1. β-Si3N4(0001) (6.0 NH2/nm², 6.0 NH/nm²), N atom (in H6HfN3; bonded to 2 H and Hf; accepting an H bond from N; one of 3 alike) of the adsorbed product of the step N-Hf(NH2)2(NEtMe)* + NH3 → N-Hf(NH2)3* + HNEtMe (earlier: Hf(NEtMe)4 binds at N-H and loses NEtMe as HNEtMe, then NH3 replaces the grafted group's NEtMe with NH2, releasing HNEtMe (twice)), coverage 0.67 per nm²: r²SCAN+rVV10 (remark: the product may have lower forms) r(N-H) 1.01 angstrom, r(N-Hf) 2.10 angstrom, length of the hydrogen bond accepted from nitrogen, measured between H and the acceptor 2.02 angstrom, height z (z = 0 at the top heavy atom of the adsorbate-free surface) 2.2 angstrom
2. α-cristobalite SiO2(101) with 4.9 single silanols per nm², N atom (in C6H18HfN3; bonded to 2 H and Hf; accepting an H bond from O) of the adsorbed product of the step O-Hf(NEtMe)3* + NH3 → O-Hf(NH2)(NEtMe)2* + HNEtMe (earlier: Hf(NEtMe)4 binds at O-H and loses NEtMe as HNEtMe), coverage 0.61 per nm²: r²SCAN+rVV10 (remark: the product may have lower forms) r(N-H) 1.01 angstrom, r(N-Hf) 2.10 angstrom, length of the hydrogen bond accepted from oxygen, measured between H and the acceptor 1.68 angstrom, height z (z = 0 at the top heavy atom of the adsorbate-free surface) 1.5 angstrom